r2SCAN run on BaBiS2F (P4/nmm), (100) surface, 8.4 Å film finished: conduction band minimum below the vacuum level = 3.9 eV
HISS run on In3BiTe4 (I4/mmm) finished: theoretical bandgap energy = 0.0 eV
r2SCAN run on ilmenite nickel titanate, Pt incorporated on the Ni sublattice (Pt_Ni), 1 in 8 (remark: not the ground state) finished: length of lattice vector a = 5.033 Å, c-axis length = 13.85 Å, average distance from the dopant site to its 6 nearest neighbors = 2.178 Å, relative variation of the volume per atom = 2.020 %
r2SCAN+D3(BJ) run on Cu2HgSe2SiTe2(110) (Fmm2), 5.9 Å film finished: conduction band minimum below the vacuum level = 5.1 eV
PBEsol run on GaIn2P2Sb(100) (I-4m2), 4.2 Å film finished: E_surf = 0.5 J/m2
r2SCAN run on GaNiO6SiSn (R3) finished: density = 6.226 g/cc, mean distance to the closest neighbouring atom = 1.886 Å, length of lattice vector a = 5.122 Å, c-axis length = 13.07 Å, mean nearest-neighbour (NN) distance of silicon for a coordination number of 6 = 1.821 Å, mean nearest-neighbour (NN) distance of tin for a coordination number of 6 = 2.232 Å
rev-vdW-DF2 run on BCo2ScSi(100) (I4mm), 7.2 Å film (remark: doubtful: it includes the strain energy of another functional's geometry) finished: E_surf = 2.7 J/m2
r2SCAN-L run on CN2NbZr2 (I4/mmm) finished: density of states within about 0.2 eV of the Fermi energy = 0.313 states/eV per atom
PBEsol run on CuF6Pt (P-1), Cr incorporated on the Cu sublattice (Cr_Cu) (site 1 of 2), 1 in 6 finished: total spin moment m_s of the cell = 7 μB, maximum local spin moment = 2.447 μB
r2SCAN-L run on Pd14ZnAl (P4/mmm), Ni substituting for Pd (site 1 of 5), 1 in 28 finished: density of states within about 0.4 eV of the Fermi energy = 1.180 states/eV per atom
HSE06 run on Sc2SeSi(11-20) (R-3m), 11.3 Å film finished: theoretical bandgap energy = 0.0 eV
HSE06 run on W6Mo (Fmmm), (010) surface, 8.9 Å film (remark: doubtful: it includes the strain energy of another functional's geometry) finished: E_surf = 3.8 J/m2